| Compound | Space group | Case | Functional | Remark | Result |
|---|---|---|---|---|---|
| PrBi2O4Cl | P4/mmm | - | DFT-r2SCAN | - | rms displacement at 298 K (Cl, c) 0.142 Å; rms displacement at 298 K (Cl, perpendicular to c) 0.147 Å |
| rhombohedral AuAlS₂ | R3̄m, rhombohedral | - | DFT-r2SCAN | - | highest phonon frequency 504 cm-1; highest longitudinal phonon frequency at gamma 504 cm-1; mean phonon frequency 242 cm-1; Debye temperature of the mean phonon frequency 465 K; widest phonon gap 0 cm-1; zero point energy 45.1 meV/atom |
| monoclinic Ca₄GeN₄ | P2₁/c, monoclinic | - | DFT-r2SCAN | - | isochoric specific heat at 298 K 0.626 J/(g K) |
| Sr3P4 | Fdd2 | holes | r2SCAN + spin-orbit coupling | The undoped crystal's own electrons and holes change the coefficient by 10 μV/K or more up to 10¹⁸ per cm³ at 900 K, and the second set's often at heavier doping and lower temperature too. Those values hang on the gap, and on giving electrons and holes the same relaxation time. r2SCAN usually makes a gap too narrow. HSE06 gives these bands a gap of 1.49 eV | Seebeck coefficient at 300 K (doping 1e+18 per cm³) 687 μV/K; Seebeck coefficient at 300 K (doping 1e+19 per cm³) 489 μV/K; Seebeck coefficient at 300 K (doping 1e+20 per cm³) 293 μV/K; Seebeck coefficient at 300 K (doping 1e+21 per cm³) 104 μV/K |
| rhombohedral MgMnSe₂ | R3m, rhombohedral | - | r2SCAN+rVV10 | without LO-TO splitting | highest zone-center phonon 289 cm-1 |
| triclinic ordered Ba₀.₇₅Sr₀.₂₅MoO₄ | P1, triclinic | - | DFT-r2SCAN | signs depend on the cell's orientation | piezoelectric stress coefficient (e21) 0.03 C/m²; piezoelectric stress coefficient (e22) -0.04 C/m²; piezoelectric stress coefficient (e23) 0.01 C/m²; piezoelectric stress coefficient (e24) 0.03 C/m²; piezoelectric stress coefficient (e25) -0.01 C/m²; piezoelectric stress coefficient (e26) 0.02 C/m² |
| triclinic Ba₂B₁₀O₁₇ | P1̄, triclinic | hole transport | r2SCAN + spin-orbit coupling | The holes are so heavy that they may hop rather than move in bands, which the calculation assumes | highest power factor over relaxation time (300 K) 3.9 ×10¹⁰ W/(m K² s); highest power factor over relaxation time (600 K) 4.3 ×10¹⁰ W/(m K² s); highest power factor over relaxation time (900 K) 4.1 ×10¹⁰ W/(m K² s) |
| monoclinic Na₂ZrSe₃ | C2/m, monoclinic | calculated at 300 K | DFT-r2SCAN | - | frequency below which heat is carried in 100 nm grains (50%) 50 cm-1; frequency below which heat is carried in 100 nm grains (90%) 121 cm-1 |